Computed values

- CaMgGeO4 (space group Pnma): r2SCAN+rVV10 shear modulus 55 GPa, Young's modulus 141 GPa
- wolframite-type NiMoO4 (space group P2/c): r2SCAN meta-GGA shear modulus 41 GPa, Young's modulus 112 GPa
- ZnPtO3 (zinc platinum oxide) (space group R-3, #148): r2SCAN meta-GGA shear modulus 41 GPa, Young's modulus 116 GPa
- TlAsSe3 (space group P2_1, #4): r2SCAN+rVV10 shear modulus 6 GPa, Young's modulus 18 GPa